DFT results

SnC<sub>5</sub>Si<sub>2</sub> (space group #38) by HSE06 => theoretical band gap 0.0 eV
Y<sub>2</sub>PtO<sub>2</sub> (space group #139) by SevenNet-l3i5 (machine-learned potential) => lowest optical phonon at the zone centre (negative if imaginary) 32.08 cm⁻¹
Al3As2P (space group P3m1) by PET-OMat-S+D3(BJ) (machine-learned potential) (remark: without LO-TO splitting) => highest zone-center phonon frequency 435 cm-1
NbVAl<sub>2</sub> (space group #139) by HSE06 (remark: without LO-TO splitting) => highest zone-center phonon frequency 350 cm-1
Zn<sub>2</sub>Hg<sub>4</sub>STe<sub>5</sub> (space group #156) by PBEsol => elastic constant C44 14.27 GPa, Poisson's ratio (Hill average) 0.341, longitudinal speed of sound in a polycrystal 3.057 km/s, transverse speed of sound in a polycrystal 1.501 km/s, elastic Debye temperature 160.4 K
CsKBr2 (space group R-3m), at 3 GPa by r2SCAN => static dielectric constant 4
B<sub>3</sub>P<sub>2</sub>Sb (space group #156), +1% biaxial strain in the (0001) plane by PBEsol (remark: without LO-TO splitting) => highest zone-center phonon frequency 785 cm-1
C40 CrSi2 (space group P6222), -1.5% biaxial strain in the (0001) plane by PET-OMat-S (machine-learned potential) => energy relative to the unstrained cell 6.727 meV/atom, mean in-plane stress, positive in tension -6.284 GPa